Calculated properties

According to HSE06, a (010)-oriented surface of monoclinic MgCd3SSe3 (Cm) (6.4-Å-thick slab) has a CBM depth below vacuum of 3.6 eV.
According to TPSS, a substitutional sulfur impurity at the boron site in hexagonal titanium diboride (on 1 of 16 sublattice sites) (remark: doubtful: it includes the strain energy of another functional's geometry) has an energy of substitution of 4.5 eV.
At the r2SCAN+D3(BJ) level, a nanosheet of rhombohedral CrS2 (chromium disulfide) (R3m) (1 ML) shows a cleavage energy Ecl of 0.4 J m⁻².
At the LDA+SOC level, a (100) surface slab of Mn3Ga2Al2 (slab thickness of about 8 Å, indexed in the ordered cell, Al atoms nearest the surface replaced with Sn) shows an electron work function of 4.7 eV.
At the r2SCAN level, a substitutional gold impurity at the zinc site in tetragonal MgAgZn2 (I4/mmm) (on 1 of 16 sublattice sites) shows a density of states N(E) averaged over approximately EF ± 0.4 eV of 0.261 states/eV per atom.
According to PBEsol, the (10-11) surface of Sc6TeO12 (R-3) (11.8 Å film) has a CBM depth below vacuum of 3.4 eV.
According to PET-OMAD-S (machine-learned potential), the (010) surface of La2AlSi (Pmc21) (12.1 Å film) has a surface formation energy of 0.8 J m⁻².
At the LDA level, the (100) surface of SrScPd2Al (I-4m2) (8.5 Å film) (remark: doubtful) shows a density of states N(E) averaged over approximately EF ± 0.2 eV of 0.772 states/eV per atom.
At the HSE06 level, a substitutional cobalt impurity at the silicon site in orthorhombic ordered Si0.5Ge0.25Sn0.25 (Fmm2) (on 1 of 16 sublattice sites) shows a calculated HOMO-LUMO energy gap ΔEHL of 0.000 eV.
At the r2SCAN level, a neutral aluminum-site vacancy (6-fold site) in orthorhombic Sr3Al11 (Immm) (supercell of 42 atoms, under aluminum-rich conditions) shows a formation enthalpy of 0.8 eV.
At the OFR2 level, a (010)-oriented surface of orthorhombic Ca2Ni (Pnma) (9.9-Å-thick slab) (remark: doubtful: it includes the strain energy of another functional's geometry) shows a surface formation energy of 0.8 J m⁻².
According to PET-MAD-S 1.6 (machine-learned potential), tetragonal TiTaMoAl (P4mm) (remark: without LO-TO splitting) has a top zone-centre optical mode of 311 cm-1.
According to TM, a (100)-oriented surface of orthorhombic Mg5In (Amm2) (8.1-Å-thick slab) has a calculated band gap of 0.0 eV.
According to r2SCAN, monoclinic Ca3Pt2Ga9 (C2/m) has a lattice constant a of 13.16 Å, a lattice constant b of 9.944 Å and a c lattice constant of 4.250 Å.
According to r2SCAN, a (110)-oriented surface of tetragonal Mg2Sc2Cu (I4/mmm) (9.2-Å-thick slab) has an electron work function of 3.6 eV.
At the AM05 level, a (11-20)-oriented surface of trigonal BaSr2Ca4 (P3m1) (8.0-Å-thick slab) (remark: doubtful) shows a density of states N(E) averaged over approximately EF ± 0.2 eV of 0.888 states/eV per atom.